DFT results

compound; case; method; remark; reactive adsorption energy from the gas (negative if exothermic) [eV]
F2 adsorbed on amorphous Si3N4 with 4.3 NH2 and 4.3 NH per nm²; coverage 0.86 per nm², reacted: split into 2 × F (on Si), 1 F-F bond opened; r2SCAN+rVV10; "not checked against measurements; one small patch, and a learned potential made the glass; the surface is metastable, as it has a lower form"; -5.67
B₂H₆/Ta(110), clean surface; coverage 0.81 per nm², reacted: split into 2 × BH2 (on Ta) and 2 × H (on Ta), 4 B-H bonds opened; vdW-DF2; the same calculation in r2SCAN+rVV10 missed its lab check; -3.02